First-principles data

crystal & space group & case & functional & remark & result \\
\hline
SrPtAl₂Si & #107 & - & r2SCAN meta-GGA & - & near-Fermi-level density of states (DOS, window half-width ≈ 0.4 eV) 0.319 states/eV per atom \\
MgTi3Co4 & R-3m & neutral Ti vacancy (8-fold site), 32-atom cell & DFT (PBEsol) & - & near-Fermi-level density of states (DOS, window half-width ≈ 0.4 eV) 0.767 states/eV per atom; degree of spin polarisation around E_F 7.12 %; maximum site-projected spin moment 0.242 μB \\
Cd₃HgZn₂S₆ & #156 & S-site N (site 5 of 6), sublattice concentration 1/18 & r2SCAN+rVV10 & - & ΔE_sub 3.93 eV \\
NbWS₃Se & #6 & neutral W vacancy, relative to the pure elements, supercell of 36 atoms & r2SCAN+D3(BJ)+SOC & doubtful: it includes the strain energy of another functional's geometry & ΔE_f 5.48 eV \\
BeZn2STe2 & P63mc & - & HSE06 hybrid DFT & - & theoretical largest gap near E_F 1.514 eV; theoretical ε(lowest unoccupied) − ε(highest occupied) 1.514 eV \\
CoSe & - & S substituting for Se in a sheet, 1 in 18 & DFT-LDA & - & work function Φ 4.46 eV \\
Ta₃Si₅C₈ & #6 & neutral Ta vacancy (site 2 of 3), relative to the pure elements, supercell of 32 atoms & PET-OMat-S (machine-learned potential) & - & ΔE_f 2.18 eV \\
YScIr & #62 & (001) slab, 4.3 Å thick film & HSE06 hybrid DFT & - & theoretical VBM–CBM gap 0.00 eV \\
Y₂Pt₅Cu₅ & #47 & neutral Pt antisite on the Y site (6-fold site), cell size N_atoms = 24 & DFT (PBEsol) & - & near-Fermi-level density of states (DOS, window half-width ≈ 0.4 eV) 0.546 states/eV per atom \\
Zr₄SnSe₅Te₅ & #156 & - & DFT-LDA & - & near-Fermi-level density of states (DOS, window half-width ≈ 0.4 eV) 0.288 states/eV per atom \\
NbRuP & #62 & (001) slab, 10.7 Å thick film & DFT (PBEsol) & - & work function Φ 4.05 eV \\
NiAu₂Zn₃ & - & film, in (101) orientation,, ~9 Å thick, indexed on the ordered crystal's axes & HSE06 hybrid DFT & - & near-Fermi-level density of states (DOS, window half-width ≈ 0.2 eV) 0.256 states/eV per atom \\
La2Pd4Al3Si & P-4m2 & In substituting for Pd (site 2 of 3), 1 in 16 & r2SCAN meta-GGA & - & ΔE_sub 0.96 eV \\
La₂Ni₂GeAs & #187 & La-site Sr, sublattice concentration 1/8 & DFT (PBEsol) & - & ΔE_sub 0.94 eV \\
Ag₂HgSiOTeSe₂ & #8 & - & BEEF-vdW & doubtful: it includes the strain energy of another functional's geometry & ΔE_f -0.39 eV per atom \\
Hf₄NbC₂N₃ & #8 & - & r2SCAN meta-GGA & - & near-Fermi-level density of states (DOS, window half-width ≈ 0.2 eV) 0.272 states/eV per atom \\
Sc₃As₂Te & #194 & Te-site Cl, sublattice concentration 1/8 & N12 & doubtful: it includes the strain energy of another functional's geometry & ΔE_sub -0.07 eV \\
KNaLaNbO5 & P4/nmm & Sn substituting for Nb, 1 in 4 & DFT (PBEsol) & - & ΔE_sub 6.76 eV \\
Al₃BNP₃ & #8 & (010) slab, 5.2 Å thick film & HSE06 hybrid DFT & - & conduction band minimum below the vacuum level 4.80 eV \\
TiPd & #123 & - & PBEsol+DMFT & - & theoretical VBM–CBM gap 0.00 eV \\
TaNb₂Mo₅ & #139 & - & r2SCAN+SOC & - & ΔE_f -0.13 eV per atom \\
ZrTi₆Sb₆ & #191 & Ti-site Mg, sublattice concentration 1/12 & BEEF-vdW & doubtful: it includes the strain energy of another functional's geometry & ΔE_sub 1.15 eV \\
Cu₂Ni₃Ge₂ & #166 & (0001) slab, 12.3 Å thick film & r2SCAN+rVV10 & - & near-Fermi-level density of states (DOS, window half-width ≈ 0.2 eV) 0.402 states/eV per atom \\
Ba₆GaSb₂ & #157 & neutral Ga antisite on the Sb site, relative to the pure elements, supercell of 27 atoms & HSE06 hybrid DFT & doubtful: it includes the strain energy of another functional's geometry & ΔE_f 1.80 eV \\